Simulation summary

La$_{5}$Ir$_{2}$Ge (I4/mcm) by r²SCAN => mean Bader charge (La) 1.17 e, mean Bader charge (Ir) -1.98 e, mean Bader charge (Ge) -1.92 e